Computed values

ωB97M-V//r2SCAN+rVV10 gives the reaction C2H3O2* + H2O → AcOH + OH* at a full inhibitor layer of acetic acid (bound by AcOH + OH* → C2H3O2* + H2O; 6.7 per nm²) on amorphous HfO2 surface with an OH density of 6.7 nm⁻² (1.19 nm² cell) (remark: r2SCAN+rVV10 missed its lab check on layers' densities and losses; one patch of a glass that a learned potential made) a ΔE, separated reactants → adsorbed products of 0.35 eV, an overall energy change of reaction from isolated reactants to isolated products of 1.11 eV and a reaction energy for desorption of the gaseous product of 0.76 eV. HSE06-D3(BJ)//r2SCAN+rVV10 predicts that the reaction C4H10O3P* + H2 → BuPO3H2 + H* at a full inhibitor layer of butylphosphonic acid (bound by BuPO3H2 + OH* → PC4H10O3* + H2O; 3.4 per nm²) on amorphous MoO3 with 4.1 OH per nm² (a model of molybdenum's native oxide) (1.46 nm² cell) (remark: r2SCAN+rVV10 missed its lab check on layers' densities and losses; one patch of a glass that a learned potential made; the reference surface relaxed to a lower form) has an overall energy change of reaction from isolated reactants to isolated products of 1.79 eV. ωB97M-V//r2SCAN+rVV10 gives the reaction Mo(CO)6 → Mo(CO)5* + CO on H-passivated Si(110) with a single H bonded to every outermost Si atom (1.25 nm² cell) (remark: not checked against measurements) a ΔE, separated reactants → adsorbed products of 0.25 eV, an overall energy change of reaction from isolated reactants to isolated products of 0.36 eV and a reaction energy for desorption of the gaseous product of 0.11 eV. r2SCAN+rVV10 predicts that the reaction Mo(CO)6 → Mo(CO)5* + CO* at a full inhibitor layer of bis(dimethylamino)dimethylsilane (bound by SiMe2(NMe2)2 → SiC4H12N* + C2H6N*; 1.1 per nm²) on clean TiN (100) facet (1.78 nm² cell) (remark: not checked against measurements) has a ΔE, separated reactants → adsorbed products of -0.40 eV. r2SCAN+rVV10 gives the reaction HfCl4 → HfCl3* + Cl* at a full inhibitor layer of (dimethylamino)trimethylsilane (bound by SiMe3(NMe2) → SiC5H14N* + ½ H2; 2.2 per nm²) on bare Ru(10-10) (0.92 nm² cell) (remark: not checked against measurements; r2SCAN+rVV10's magnetism here may be an artefact) a ΔE, separated reactants → adsorbed products of -2.20 eV. r2SCAN+rVV10 predicts that the reaction [C2H3O2]* + CoCp(CO)2 → [C2H3O2]Co(C5H5)(CO)* + CO (CoCp(CO)2 = dicarbonyl(cyclopentadienyl)cobalt) at a full inhibitor layer of acetic acid (bound by AcOH + OH* → C2H3O2* + H2O; 3.4 per nm²), less one molecule per cell, on amorphous SiO2 with 4.1 OH per nm² (1.45 nm² cell) (remark: not checked against measurements; a structure isn't fully relaxed; one patch of a glass that a learned potential made; the slab has a lower form) has an overall energy change of reaction from isolated reactants to isolated products of 1.21 eV. r2SCAN+rVV10 gives the reaction Ru(chd)(CO)3 → Ru(CO)3* + chd* (Ru(chd)(CO)3 = tricarbonyl(1,3-cyclohexadiene)ruthenium) on disordered RuO2 layer on Ru(0001), with 3.8 OH per nm² (a model of ruthenium's native oxide) (1.57 nm² cell) (remark: not checked against measurements; one patch of a glass that a learned potential made) a ΔE, separated reactants → adsorbed products of -0.98 eV. rev-vdW-DF2//r2SCAN+rVV10 gives the reaction Hf(NMe2)4 → Hf(NMe2)3* + NMe2* (Hf(NMe2)4 = tetrakis(dimethylamido)hafnium) at a full inhibitor layer of aniline (bound by aniline → C6H6N* + ½ H2; 3.0 per nm²) on bare rhodium(111) (0.99 nm² cell) (remark: not checked against measurements; its electronic state is in doubt; r2SCAN+rVV10's magnetism here may be an artefact; the inhibitors move aside, over an unknown barrier) a ΔE, separated reactants → adsorbed products of -0.19 eV. optB88-vdW//r2SCAN+rVV10 predicts that the reaction [C6H6N]* + HfCp2Me2 → Me* + [C6H6N]Hf(C5H5)2Me* (HfCp2Me2 = bis(cyclopentadienyl)dimethylhafnium) at a full inhibitor layer of aniline (bound by aniline → C6H6N* + ½ H2; 2.7 per nm²) on bare tungsten(110) (1.48 nm² cell) (remark: not checked against measurements) has a ΔE, separated reactants → adsorbed products of -1.02 eV. rev-vdW-DF2//r2SCAN+rVV10 predicts that the reaction CoCp(CO)2 → Co(CO)2* + C5H5* (CoCp(CO)2 = dicarbonyl(cyclopentadienyl)cobalt) on bare Cu(111) (0.88 nm² cell) (remark: not checked against measurements; its electronic state is in doubt; the path was followed in a higher electronic state) has a ΔE, separated reactants → adsorbed products of -0.66 eV. r2SCAN+rVV10 gives the reaction N-H* + Y(MeCp)3 → N-Y(MeCp)2* + MeCpH (Y(MeCp)3 = tris(methylcyclopentadienyl)yttrium) on a-Si3N4 with an areal density of 4.3 per nm² for NH2 and 4.3 per nm² for NH (1.16 nm² cell) (remark: not checked against measurements; its edge-sharing tetrahedra may be unusually reactive; one patch of a glass that a learned potential made; the reference surface relaxed to a lower form; the slab has a lower form) a ΔE, separated reactants → adsorbed products of -0.77 eV, an overall energy change of reaction from isolated reactants to isolated products of 0.09 eV, a reaction energy from the separated reactants to the separated products, with the surface annealed of -0.02 eV and a reaction energy for desorption of the gaseous product of 0.86 eV. r2SCAN+rVV10 gives the reaction O-H* + Hf(NMe2)4 → O-Hf(NMe2)3* + HNMe2 (Hf(NMe2)4 = tetrakis(dimethylamido)hafnium) at a full inhibitor layer of butylphosphonic acid (bound by BuPO3H2 → PC4H10O3* + H*; 2.8 per nm²) on wurtzite CoO(0001) with 5.7 bridging OH per nm² (a model of cobalt's native oxide) (1.40 nm² cell) (remark: not checked against measurements; a product has no bond to the surface, and might desorb; a surface atom is drawn up, over an unknown barrier; other bonds change too) a ΔE, separated reactants → adsorbed products of -1.92 eV and an overall energy change of reaction from isolated reactants to isolated products of -1.27 eV. HSE06-D3(BJ)//r2SCAN+rVV10 predicts that the reaction Mo(NtBu)2(NMe2)* + H2 → MoH(NtBu)(NHtBu)(NMe2)* on Cu2O(100) with 5.6 bridging OH per nm² (a model of copper's native oxide), carrying the product of O-H* + Mo(NtBu)2(NMe2)2 → O-Mo(NtBu)2(NMe2)* + HNMe2 (1.43 nm² cell) (remark: not checked against measurements) has a ΔE, separated reactants → adsorbed products of 0.32 eV. optB88-vdW//r2SCAN+rVV10 gives the reaction MoO2Cl2 → MoO2Cl* + Cl* at a full inhibitor layer of iodoethane (bound by EtI → C2H5* + I*; 2.6 per nm²) on bare molybdenum(110) (1.54 nm² cell) (remark: not checked against measurements; the inhibitors move aside, over an unknown barrier) a ΔE, separated reactants → adsorbed products of -3.07 eV. HSE06-D3(BJ)//r2SCAN+rVV10 predicts that the reaction Ru(C5H5)Et(CO)* + H2 → RuH(C5H5)(CO)* + C2H6 on AlN(0001), with NH2 on three in four of the top Al atoms and NH3 on the rest, carrying the product of RuCpEt(CO)2 → Ru(C5H5)Et(CO)* + CO (1.00 nm² cell) (remark: not checked against measurements; the polar slab has an unscreened field; the precursor's own reaction is doubtful) has an overall energy change of reaction from isolated reactants to isolated products of -1.08 eV.